Computed values

DFT (r2SCAN) run on underdense amorphous InGaZnO4 of density 5.53 g/cm³, Ga atom (bonded to 4 O; 3.94 Å from the defect) at interstitial H (charge -1; as H on metal; nearest metals Zn at 1.6 Å, Zn at 1.7 Å, Zn at 2.9 Å, Zn at 3.1 Å and In at 3.3 Å) (remark: not checked against measurements; a learned potential made the glass; usually not the lowest form at this charge; without the cell's charged background, about 0.2 eV higher per unit of positive charge; with the core hole its sign may differ) finished: initial-state Ga 1s binding-energy shift (relative to its element's mean in the defect-free film) = 0.52 eV, initial-state Ga 1s binding-energy shift (relative to the same atom without the defect) = -0.01 eV